Simulation summary

Within PBEsol, a neutral Al vacancy defect (5-fold site) in La2Zn4Al3Si (P-4m2, tetragonal) (supercell of 40 atoms) is found to have a density of electronic states g(E) within roughly 0.4 eV on either side of the Fermi level of 0.334 states/eV per atom. ordered W0.5Mo0.5 (R3, rhombohedral) was studied in HSE06, where its density of electronic states g(E) within roughly 0.4 eV on either side of the Fermi level equals 0.348 states/eV per atom. Within PET-OMAD-S (machine-learned potential), Pd3Cu3Au2 (Cmmm, orthorhombic) is found to have a Debye temperature (elastic) of 267.2 K. Within r2SCAN-L, AgSn2Se3 (Immm) is found to have a density of electronic states g(E) within roughly 0.2 eV on either side of the Fermi level of 0.358 states/eV per atom. Cl on the Se site in RbFeSe2 (C2/c, monoclinic) (substituted fraction x = 1/16) was studied in PBEsol (remark: doubtful), where its total spin magnetic moment of the cell equals 0.104 μ_B and its largest single-site spin moment (m_max) equals 2.740 μ_B. Au substituting for Cu (site 1 of 3) in Ca2Cu4Ga3Si (P-4m2) (12.5% Au) was studied in HSE12s, where its density of electronic states g(E) within roughly 0.4 eV on either side of the Fermi level equals 0.351 states/eV per atom. A neutral Se vacancy in a sheet of Mg2SeI2 (35-atom cell) was studied in PBEsol+D3, where its ionization potential equals 4.68 eV. Within r²SCAN, the (11-20) HfNbCSn surface (P-3m1, trigonal) (t_film = 8.2 Å) is found to have a calculated E_gap of 0.00 eV. Within r²SCAN, Au2CuPbTe4 (Fmm2, orthorhombic) is found to have a length of lattice vector c of 12.54 Å, a calculated density of 7.834 g/cc, a mean NN distance of 2.642 Å and an average distance between Pb and its 4 nearest neighbours of 2.958 Å. P on the Si site in GeSiC (I-4m2, tetragonal) (substituted fraction x = 1/10) was studied in SCAN+rVV10, where its density of electronic states g(E) within roughly 0.4 eV on either side of the Fermi level equals 0.114 states/eV per atom. Within r²SCAN, Mo on the Fe site (6-fold site) in La2Fe3 (P-3m1, trigonal) (substituted fraction x = 1/18) (remark: doubtful) is found to have a substitution energy E_sub of 0.70 eV. Within HSE06, the (10-10) Ru3Co2 surface (P-3m1, trigonal) (t_film = 6.8 Å) is found to have a calculated E_gap of 0.00 eV. the (100) zircon-type HoVO4 surface (t_film = 3.6 Å) was studied in r²SCAN, where its net magnetization equals 0.67 μ_B/atom. Within LDA, Hf2ZnC (R-3m, rhombohedral) is found to have a density of electronic states g(E) within roughly 0.4 eV on either side of the Fermi level of 0.410 states/eV per atom. Within HSE12s, Ca3Pt2Rh2Ge4 (Immm, orthorhombic) is found to have a density of electronic states g(E) within roughly 0.4 eV on either side of the Fermi level of 0.320 states/eV per atom. the (110) Gd2OS2 surface (P21/c, monoclinic) (t_film = 10.6 Å) was studied in HISS, where its calculated E_gap equals 3.25 eV.